{"formula": "InBa₂Ge₂", "sg": "#127", "xc": "r2SCAN", "volume [Å³ per atom]": 31}
{"formula": "Co₃Fe₂Ca₂C₄", "sg": "#69", "xc": "r2SCAN", "permittivity at 633 nm (ε1)": 4.1, "permittivity at 633 nm (ε2)": 22}
{"formula": "Fe14CoGe", "sg": "Cmmm", "xc": "r2SCAN", "field gradient Vzz (Co) [×10²¹ V/m²]": 6.28, "field gradient's asymmetry (Co)": 0.16, "quadrupole coupling size (Co) [MHz]": 63.8, "highest NQR line (Co) [MHz]": 13.6, "field gradient Vzz (Ge) [×10²¹ V/m²]": -2.00, "field gradient's asymmetry (Ge)": 0.83}
{"formula": "K₂Rb₃TeO₆", "sg": "#12", "xc": "HSE06", "calculated band gap [eV]": 0.7}
{"formula": "ZnPd₉V₂", "sg": "#123", "xc": "r2SCAN", "volume [Å³ per atom]": 15}
{"formula": "CoFeMnTa", "sg": "#216", "xc": "r2SCAN", "volume [Å³ per atom]": 13}
{"formula": "Tl3Bi2CrS6", "sg": "C2/m", "xc": "r2SCAN+rVV10 shifted to the HSE06 gap", "calculated onset above band gap [eV]": 0.33, "onset of direct absorption at 10 per μm [eV]": 1.96, "direct absorption at 589 nm [per μm]": 13, "efficiency of an ideal solar cell 0.5 μm thick by direct absorption [%]": 23.4}
{"formula": "CuSr₂Te₂F₂", "sg": "#115", "xc": "r2SCAN", "states at Fermi level with spin-orbit coupling [per eV per atom]": 0.31}